monoclinic FeIn<sub>2</sub>Si (space group P2<sub>1</sub>/m, no. 11) | r2SCAN | net magnetization 0.00 μB per atom
triclinic CoSc<sub>2</sub>ZrO<sub>6</sub> (space group P-1, no. 2) | r²SCAN+U | net magnetization 0.00 μB per atom
hexagonal TaCo<sub>3</sub> (space group P6<sub>3</sub>/mmc, no. 194) | r2SCAN | net magnetization 0.46 μB per atom
tetragonal Pt<sub>4</sub>Ge (space group I4<sub>1</sub>/amd, no. 141) | r2SCAN | net magnetization 0.00 μB per atom
Mg7Ga4 (space group P-6m2) | r2SCAN | net magnetization 0.00 μB per atom
tetragonal MnFe<sub>4</sub>N<sub>5</sub> (space group I-4m2, no. 119) | r2SCAN | net magnetization 0.00 μB per atom
tetragonal ZnRh<sub>2</sub>SiS<sub>6</sub> (space group P4<sub>2</sub>/nmc, no. 137) | r²SCAN+rVV10 | net magnetization 0.00 μB per atom
tetragonal Zr<sub>3</sub>NbFe<sub>8</sub> (space group P-4m2, no. 115) | r²SCAN+rVV10 | net magnetization 1.22 μB per atom
monoclinic GaMo<sub>3</sub>N<sub>5</sub> (space group P2<sub>1</sub>/m, no. 11) | r²SCAN+rVV10 | net magnetization 0.00 μB per atom
Mg2PdF6 (space group P-31m) | r2SCAN | net magnetization 0.00 μB per atom
K5Ti2F13 (space group Cm) | r2SCAN | net magnetization 0.00 μB per atom
tetragonal ZrV<sub>2</sub>O<sub>6</sub> (space group I4/mmm, no. 139) | r²SCAN+U | net magnetization 0.00 μB per atom
Co3TeO5 (space group I4/mmm) | r²SCAN+U+rVV10 (remark: the magnetic order is undecided) | net magnetization 0.00 μB per atom
NaSbF6 (space group R-3) | r²SCAN+rVV10 | net magnetization 0.00 μB per atom
orthorhombic K<sub>2</sub>TiSe<sub>3</sub> (space group Cmc2<sub>1</sub>, no. 36) | r²SCANh | net magnetization 0.00 μB per atom
half-Heusler LiMgP (space group F-43m) | r2SCAN | net magnetization 0.00 μB per atom